Computed values

- BeZnTe2(110) (I-42d), 10.3 Å thick film: vdW-DF-cx conduction band minimum below the vacuum level 3.5 eV
- TiSn2PtSe8 (P3m1): HSE06 calculated largest energy gap near the Fermi level 0.369 eV, calculated electronic gap between occupied and empty levels 0.369 eV
- TiNbPdZn (P4mm): r2SCAN+D3(BJ) N(E) within ~0.2 eV of E_F 0.754 states/eV per atom, ⟨v_F⟩ 2.606 10⁵ m/s
- Sc5SnTe5(100) (C2/m), 18.4 Å thick film: vdW-DF-C09 (remark: doubtful: it includes the strain energy of another functional's geometry) surface energy σ 1.3 J m-2
- ordered In0.75Ga0.25As0.875Sb0.125 (Cm), neutral antisite Sb on the In sublattice (Sb_In) (site 3 of 6), pure-element reservoirs, 48-atom supercell: r2SCAN formation energy E_f 2.2 eV
- FePt2 (P63/mmc): r2SCAN ΔH_f -0.2 eV/atom
- Rb4BeP2, (11-20) thin film, roughly 9 angstroms thick, using the ordered phase's crystallographic axes, outermost beryllium atoms replaced by tin: HSE06 conduction band minimum below the vacuum level 2.3 eV
- A15 Ti3Pt, Pb substitutional on Ti (Pb_Ti), 1 out of 24: r2SCAN+SOC N(E) within ~0.4 eV of E_F 1.077 states/eV per atom
- In2Ga3AlAs6 (Pmm2), neutral antisite In on the Al sublattice (In_Al), 48-site supercell: HSE06 average nearest-neighbor outward relaxation at the defect site 0.136 Å, maximum host-atom displacement 0.141 Å
- Ti2CoNi2Si4 (P-3m1), neutral antisite Co on the Ti sublattice (Co_Ti), 36-site supercell: r2SCAN N(E) within ~0.4 eV of E_F 0.345 states/eV per atom, spin polarization near the Fermi level 15.47 %, total magnetization of the cell 1.393 μ_B, largest single-site spin moment (m_max) 1.933 μ_B
- BaSrZnAs2 (Cmc21), Sb substitutional on Zn (Sb_Zn), 1 out of 6: r2SCAN a-axis length 4.474 Å, cell parameter along the b axis 17.62 Å, c-axis lattice parameter 7.500 Å, relative change in volume per atom 2.341 %
- Yb4As3 (I-43d), neutral As vacancy, 28-atom cell: HSE06 N(E) within ~0.4 eV of E_F 0.269 states/eV per atom
- Na5GaGe2(100) (P21/m), 11.1 Å thick film: LDA N(E) within ~0.2 eV of E_F 0.130 states/eV per atom
- CeAl2Ge2 (P-3m1), (11-20) surface, 8.5 Å film: MS-PBEl (remark: doubtful: it includes the strain energy of another functional's geometry) surface energy σ 0.9 J m-2
- Co5NiCu (R3m), (11-20) surface, 6.1 Å film: PBEsol E_vac − E_F 4.6 eV
- Zr2Pt3Se10 (C2/m), two-dimensional structure, 1-layer: LDA conduction band minimum below the vacuum level 4.8 eV
- Ba2AuO2I (R-3m), (11-20) surface, 8.7 Å film: HSE06 mean distance to the closest neighbouring atom 2.394 Å, height difference between the highest and lowest nuclei in the film 7.302 Å, minimum interatomic distance 1.986 Å
- Cu2IrBr6 (R-3): rVV10 V/N 24 Å3/atom
- LaCu3Ge2 (P63/mmc): r2SCAN N(E) within ~0.4 eV of E_F 0.383 states/eV per atom
- Mn5ZnGa2(100) (I4/mmm), 5.6 Å thick film: r2SCAN calculated E_g 0.0 eV
- Zr2PtGe2(100) (P4/mbm), 13.1 Å thick film: HISS N(E) within ~0.2 eV of E_F 0.348 states/eV per atom
- Mn2IrAl(110) (F-43m), 6.2 Å thick film: PBEsol N(E) within ~0.2 eV of E_F 1.095 states/eV per atom, spin polarization near the Fermi level 5.67 %, largest single-site spin moment (m_max) 3.409 μ_B
- Ta4CuTe4Se4 (I-4m2): PBEsol N(E) within ~0.4 eV of E_F 0.626 states/eV per atom
- wolframite-type gallium niobate: HSE06 calculated direct band gap 4.898 eV